{"compound": "wurtzite AlN", "system": "(H(i) + Mg(Al)) complex, charge +1, spin 1/2, about Cs symmetry, nucleus: N with 4 Al at 1.88 to 1.90 Å, 2.93 Å from the atom with the most spin", "method": "r2SCAN on HSE06 geometries", "remark": "in a test radical the isotropic part was over 25% off the all-electron value", "isotropic ¹⁴N hyperfine coupling a [MHz]": 3.54, "axial ¹⁴N hyperfine coupling b (A∥ = a + 2b) [MHz]": 3.51}
{"compound": "α-cristobalite SiO2(101) with 4.9 single silanols per nm²", "system": "reaction Y-O-H* + Sn(NMe2)4 → Y-O-Sn(NMe2)3* + HNMe2 (next cycle's ligand exchange; following O-H* + YCp3 → O-Y(C5H5)2* + CpH and then O-Y(C5H5)2* + H2O → O-Y(C5H5)(OH)* + CpH and then O-Y(C5H5)(OH)* + H2O → O-Y(OH)2* + CpH; the grafted Y is bonded to three O and one OH of the surface), 1.63 nm² cell", "method": "r2SCAN+rVV10", "remark": "a surface group had already gained or lost an atom, unlike in the equation; the starting fragment isn't quite the equation's; charges from the smooth valence density", "Bader charge of the reacting O atom at the transition state [e]": -1.31, "Bader charge of the reacting H atom at the transition state [e]": 0.57, "Bader charge of the reacting Sn atom at the transition state [e]": 2.12, "Bader charge of the reacting N atom at the transition state [e]": -1.24}
{"compound": "polar Pca2₁ HfO2 containing Sc on 12.5% of cation sites together with compensating O-site vacancies on 3.12% of O sites", "system": "biaxially strained (-2%) (001) film, single Hf28Sc4O62 SQS, coherent polarization reversal, O-crossing path through Pbcm (cation planes traversed)", "method": "PBEsol", "remark": "not checked against measurements; includes an atom's hop to another site", "switching barrier [meV per formula unit]": 148.8, "energy of the reversed state relative to the start, with the dopants left in place [meV per formula unit]": 6.5, "spontaneous polarization (half the charge switched along c) [μC/cm²]": 71.1}
{"compound": "cubic W", "space_group": "Pm-3n", "system": "dissolved Nb", "method": "PBEsol on r2SCAN geometries", "remark": "the same calculation in r2SCAN missed its lab check on differences between solutes", "equilibrium activation energy of diffusion by vacancies, from its most stable site [eV]": 6.66}
{"compound": "Ta-O bond breaking by HF(aq) in Ta2O5 modeled as a TaO(OH)2-OTaO(OH)2 cluster", "system": "4 additional explicit water molecules, 1 M etchant, pathway in which the metal first binds the incoming group", "method": "ωB97M-V/SMD//B3LYP-D4", "remark": "this method missed its lab check; includes the metal's uptake of water; the metal may hold too few waters; forms with a further bridge, which can be much lower, were left out", "electronic energy of the reactant complex relative to the separated reactants [kJ/mol]": -168.6, "electronic energy of the first transition state relative to the separated reactants (Ta-F forms and H transfer) [kJ/mol]": -127.6, "electronic energy of the first intermediate relative to the separated reactants (with the bond whole and a new group other than water on the metal) [kJ/mol]": -213.4, "electronic energy of the second transition state relative to the separated reactants (2 H transfers) [kJ/mol]": -145.3, "electronic energy of the second intermediate relative to the separated reactants (with the bond whole and a new group other than water on the metal) [kJ/mol]": -194.7, "electronic energy of the product complex relative to the separated reactants [kJ/mol]": -175.4}
{"compound": "Si(111), with one H on each top Si atom", "system": "etch step (*Si)3Si(CH3) + H2O(g) → (*Si)2Si(CH3)(OH) + *SiH (H2O breaking the Si-Si back bond), 1.15 nm² cell", "method": "rev-vdW-DF2//r2SCAN+rVV10", "remark": "not checked against measurements", "adsorption energy before reaction (negative if bound) [eV]": -0.13, "reaction energy (from the separated reactants to the product) [eV]": 0.30}
{"compound": "4H-SiC", "space_group": "P63mc", "system": "F on C's site next to Sc on Si's site, 4H polytype, charge -1, C1 symmetry", "method": "RPBE at r2SCAN's lattice", "bond length F-Si (at the defect) [Å]": 1.638}
{"compound": "a-TiSi2O6", "system": "one Kr atom, guest in the most stable position of one cell, its centre 3.21 Å from the nearest atom of the empty glass, nearest guest–host pair Kr–O at 3.25 Å", "method": "r2SCAN+rVV10", "remark": "not checked against measurements; a learned potential made the glass", "solution energy (from the free gas, negative if bound) [eV]": -0.31, "zero-point correction to the solution energy [eV]": 0.01}
{"compound": "alpha-Al2O3", "space_group": "R-3c", "system": "Ca on Al's site next to Ga on Al's site, charge 0, spin 1/2, about C1 symmetry, nucleus: Al with 6 O at 1.81 to 2.03 Å, 2.0 Å from the atom with the most spin", "method": "PBEsol on HSE06 geometries", "remark": "the isotropic part lacks core polarization", "isotropic ²⁷Al hyperfine coupling a [MHz]": -11.9, "axial ²⁷Al hyperfine coupling b (A∥ = a + 2b) [MHz]": -0.54}
{"compound": "dissociation of adsorbed Al(CH3)2Cl into adsorbed Al(CH3)Cl and CH3 on the Al/Ir-terminated IrAl(110) surface bearing 9.8 F atoms per nm²", "system": "A = 1.02 nm²", "method": "r2SCAN+rVV10//rev-vdW-DF2", "remark": "the same calculation in rev-vdW-DF2 missed its lab check on clean surfaces' barriers; the layer has a lower arrangement that the search missed; the barrier may be too high, as the path starts above the reactants' lowest state; the saddle has no imaginary mode on a rigid slab; the surface itself rearranges; the layer rearranges into a higher form than its reference, and a lower one may exist; the search may have missed a lower arrangement of the layer; may include a further rebuilding of the surface; an earlier saddle may be higher; the clean surface's value is doubtful; further bonds break past the saddle", "energy of the transition state less that on the clean surface, both relative to the gas [eV]": -0.55}
{"compound": "gaseous VH(vinyl)3", "system": "name: hydridotrivinylvanadium", "method": "G0W0@ωB97X-D3(BJ)//ωB97X-D3(BJ)", "remark": "not checked against measurements", "binding energy of occupied level 7 (counted from the highest, with levels of like energy grouped) [eV]": 10.4, "binding energy of occupied level 8 (counted from the highest, with levels of like energy grouped) [eV]": 10.4, "binding energy of occupied level 9 (counted from the highest, with levels of like energy grouped) [eV]": 11.0, "binding energy of occupied level 10 (counted from the highest, with levels of like energy grouped) [eV]": 11.0, "binding energy of occupied level 11 (counted from the highest, with levels of like energy grouped) [eV]": 11.1, "binding energy of occupied level 12 (counted from the highest, with levels of like energy grouped) [eV]": 13.3}
{"compound": "cubic In2O3", "system": "(Si(In) + Mg(In)) complex, charge +1, spin 1/2, on the In site with 6 O at a mean 2.18 Å and the In site with 6 O at a mean 2.19 Å, about C1 symmetry, nucleus: Mg with 5 O at 2.06 to 2.15 Å, part of the defect, 2.13 Å from the atom with the most spin", "method": "PBEsol on HSE06 geometries", "remark": "a lower, rearranged state exists", "quadrupole coupling eQVzz/h of ²⁵Mg [MHz]": 7.99, "net spin on the atom (in its Voronoi cell) [electrons]": -0.004}
{"compound": "trigonal Ta2N (tantalum nitride)", "space_group": "P-31m", "system": "He(i) migration, highest-energy TS for 3D migration, He coordination: 4 Ta + 3 N", "method": "r²SCAN", "shortest He-Ta distance [Å]": 1.95, "shortest He-N distance [Å]": 2.07, "distance of He from the nearest ideal Ta site [Å]": 1.72, "length of He's hop [Å]": 1.90}
{"compound": "SiO2 on a Si(001) substrate (model #2)", "system": "Si dangling bond (backed by three Si, a centre of the Pb family) with added F near the interface, depth in Si = 1.1 Å, relative to interface 1", "method": "HSE06", "remark": "one site in one model; the site was built around H, so may be tight; a lower structure may be missing; not checked against measurements", "binding energy (positive if bound) relative to interstitial F 7.2 Å into the Si (Fermi level at the VBM of Si) [eV]": 2.35, "binding energy (positive if bound) relative to interstitial F 7.2 Å into the Si (Fermi level at mid-gap of Si) [eV]": 2.91, "binding energy (positive if bound) relative to interstitial F 7.2 Å into the Si (Fermi level at the CBM of Si) [eV]": 2.62}
{"compound": "bare β-Ga2O3(010)", "system": "band of the antisymmetric Ga-N stretch of N bonded to two C and two Ga (mixed with the skeletal bend at N bonded to two C and two Ga; skeletal bend at Ga bonded to N and three O; one mode per cell) at the reacting site after the step SiMe3(NMe2) → SiMe3* + NMe2*, 1.4 nm² cell", "method": "rev-vdW-DF2", "remark": "not checked against measurements; the product may have lower forms", "infrared intensity (per cell, field normal to the surface) [km/mol]": 2.4}
{"compound": "clean C54-TiSi2(001)", "system": "Ti atom (bonded to 4 F, and to 2 Si of the surface) of intact adsorbed TiF4, θ = 0.64 nm⁻²", "method": "RPBE ΔSCF on r2SCAN+rVV10 geometries", "remark": "not checked against measurements; the thin slab distorts; the surface is metastable, as it has a lower form; less sure for a transition metal in a compound", "core-level Ti 2p3/2 binding-energy shift (relative to Ti bonded to 4 F in gaseous TiF4, after adding the adsorbate-free surface's work function) [eV]": -7.68}
{"compound": "amorphous In-Zn mixed oxide with a molar In-to-Zn ratio of 5:1", "system": "In atom (bonded to 5 O; 3.39 Å from the defect) at an O vacancy (charge +2; the missing O was bonded to 3 In and 1 Zn; nearest metals Zn at 1.3 Å, In at 2.3 Å, In at 2.4 Å, In at 2.9 Å and Zn at 3.2 Å)", "method": "r²SCAN", "remark": "not checked against measurements; a learned potential made the glass; includes a lasting rearrangement of the glass; without the cell's charged background, about 0.2 eV higher per unit of positive charge; with the core hole its sign may differ", "initial-state In 1s binding-energy shift (relative to its element's mean in the defect-free film) [eV]": 0.00, "initial-state In 1s binding-energy shift (relative to the same atom without the defect) [eV]": -0.04}
{"compound": "Al(CH3CH(CH2)CH3)2I adsorbed on Al/Cu-terminated η2-CuAl(001) (axes b < c < a)", "method": "rev-vdW-DF2", "zero-point energy change on adsorption [eV]": -0.01, "net Bader charge on the adsorbate [e]": -0.41, "work function change on adsorption (one adsorbate per 1.48 nm²) [eV]": -0.16, "highest harmonic wavenumber of the adsorbate [cm-1]": 2997}
{"compound": "bare molybdenum (110) substrate", "system": "band of the bend of CH bonded to two C and Mo (mixed with the C-C stretch of CH bonded to two C and Mo; the higher in wavenumber of 2 such; one mode per cell) at the reacting site before the step C5H5* + H* → CpH (earlier: CpH dissociates at a bond to H), simulation cell of 1.1 nm²", "method": "r2SCAN+rVV10", "remark": "not checked against measurements", "infrared intensity (per cell, field normal to the surface) [km/mol]": 0.0}
{"compound": "BN", "space_group": "F-43m", "system": "Nb on B's site", "method": "HSE06", "distance from the Nb atom to its nearest neighbour, N (charge +2) [Å]": 1.83, "displacement of the Nb atom from the lattice site (charge +2) [Å]": 0.04, "distance from the Nb atom to its nearest neighbour, N (charge +1) [Å]": 1.87, "displacement of the Nb atom from the lattice site (charge +1) [Å]": 0.03, "distance from the Nb atom to its nearest neighbour, N (charge 0) [Å]": 1.90, "displacement of the Nb atom from the lattice site (charge 0) [Å]": 0.02}
{"compound": "transition state of the gas-phase abstraction Ru(MeCp)2 + H → Ru(cyclo[C(CH2)CHCHCHCH])(MeCp) + H2", "system": "S = 1/2 pathway", "method": "ωB97X-D3(BJ)", "magnitude of the imaginary frequency [cm-1]": 1433, "total Hirshfeld charge on the first reactant's atoms [e]": 0.02, "net spin population on the first reactant's atoms": 0.59}
{"compound": "aqueous oxidation of the Ge-H bond of Ge(GeH3)3-H (a cluster model of germanium) by peracetic acid with HF", "system": "3 extra explicit H2O, preassociated etchant at 1 mol/L, concerted oxidation", "method": "r2SCAN-D4/SMD//B3LYP-D4", "remark": "this method missed its lab check; B3LYP-D4 and ωB97M-V disagree, so the saddle may be misplaced; ωB97M-V's barriers for Ge and SiGe are far above those from measured etch rates", "Gibbs energy barrier at 25 °C (largest rise from the reactants or any minimum reached first) [kJ/mol]": 58.6, "log10 of the Eyring rate per bond in s⁻¹ (25 °C, 1 mol/L of preassociated etchant)": 2.5}
{"compound": "Te-site-doped 2H-MoTe2 (P63/mmc) with an atomic ratio F/(Te + F) of 2.08% (5.4×10²⁰ cm⁻³)", "system": "bulk vdW solid, neutral dopant array, undoped-host lattice parameters from r2SCAN+rVV10, site point group m, SOC off", "method": "LAK on r2SCAN+rVV10 geometries", "remark": "not checked against measurements; another form is close in energy, and other methods may prefer it; one dopant per cell can't show mixed charge states", "number of free carriers per dopant in the host's bands": 0.00}
{"compound": "HfSiO4", "space_group": "I41/amd", "system": "Mg on Si's site", "method": "HSE06", "remark": "the host's gap may be too narrow", "transition level above valence band (+2/+1) [eV]": 1.04, "transition level below conduction band (+2/+1) [eV]": 6.21, "transition level above valence band (+1/-2) [eV]": 1.70, "transition level below conduction band (+1/-2) [eV]": 5.54}
{"compound": "Ta substituting for Cu at the coincidence interface of Al-terminated θ-CuAl2(001) with O-terminated α-quartz SiO2(0001)", "system": "substituting for Cu 2.2 Å from the interface plane, one solute atom per 1.08 nm², matched at 3:5 surface cells, rotated by 15°, SiO2 strained by 3.5% and -0.4%", "method": "r²SCAN", "remark": "not checked against measurements; an idealized interface, with no sites tried inside the SiO2; the partner has distorted", "segregation energy from a substitutional site in bulk CuAl2 (negative if bound) [eV]": -0.29}
{"compound": "trigonal Nb2N (niobium nitride)", "space_group": "P-31m", "system": "vacancy-mediated Cd diffusion, Nb-site substitutional–vacancy pair, vacancy also on the Nb site", "method": "optB86b-vdW on r2SCAN geometries", "remark": "not checked against measurements; activation energies built on it missed their lab check", "migration barrier (within the (001) plane) [eV]": 3.35, "upper bound on the migration barrier (in all three dimensions) [eV]": 3.72, "top of the highest hop in which the guest moves (above the lowest guest-vacancy pair) [eV]": 0.90}
{"compound": "diamond-cubic Ge", "space_group": "Fd-3m", "system": "substitutional vanadium atom, net charge: -1, number of unpaired electrons: 2", "method": "HSE06 (partly with r2SCAN force constants) + T-matrix", "remark": "not checked against measurements; leaves out scattering by the defect's spin or reorientation; from a small supercell, whose images affect the defect strongly", "lowest resonant phonon-scattering frequency (sharp or broad, from the scattering phase shifts) [THz]": 2.3}
{"compound": "extra O atom at an interstitial site near the amorphous HfO2/amorphous InGaZn4O7 interface", "system": "in amorphous InGaZn4O7, 5.1 Å from interface 2, coordinated by 2 Ga and 2 Zn in charge state 0 and by 2 Ga and 2 Zn in charge state -2", "method": "HISS", "remark": "one site in one model; a metastable level in HSE06; the defect moves or rebonds away from this site; the same calculation in HSE06 missed its lab check", "transition level above valence band of amorphous InGaZn4O7 (-1/-2) [eV]": 1.89}
{"compound": "cubic MgO (magnesium oxide)", "space_group": "Fm-3m", "system": "(Ti(Mg) + Ga(Mg)) complex, charge 0, spin 1/2, about C2v symmetry, nucleus: Ti with 6 O at 2.05 to 2.34 Å, part of the defect and with the most spin", "method": "HSE06", "remark": "not checked against measurements; this charge is never the stable one", "quadrupole coupling eQVzz/h of ⁴⁷Ti [MHz]": 30.1, "field-gradient asymmetry η": 0.11}
{"compound": "CHCHCCHCHCHCCH* → CHCHCCHCHCHCC* + H* on Rh(100)", "method": "rev-vdW-DF2", "remark": "not checked against measurements", "reaction energy (each species adsorbed separately) [eV]": 0.21}
{"compound": "reaction 3 MoO2Br2(g) + 7 SiCl4(g) + 11 H2(g) → Mo3Si(s) + 6 SiBrCl3(g) + 10 HCl(g) + 6 H2O(g)", "method": "RPBE//rev-vdW-DF2", "remark": "this method missed its lab check, putting depositions too far uphill", "electronic reaction energy [eV]": 4.36, "reaction free energy with each gas at 1 bar (200 °C) [eV]": 3.87, "reaction free energy with each gas at 1 bar (300 °C) [eV]": 3.53, "reaction free energy with each gas at 1 bar (400 °C) [eV]": 3.22}
{"compound": "rutile TiO2", "space_group": "P42/mnm", "system": "point defect Fe(Ti), μ_tot(q = -1) = 5 μB, μ_tot(q = -2) = 4 μB", "method": "DD-r2SCAN", "remark": "depends on the cell's size; such values missed their lab check", "vertical photoionization energy (electron release from charge -2) [eV]": 1.53}